First-principles data

Ga₃In₄N₂As₅ in R3m, rhombohedral / DFT-PBEsol / atomic volume: 22.1 A^3/atom
SnAg₂MgS₄ in P4̄2m, tetragonal / SOGGA / atomic volume: 22.9 A^3/atom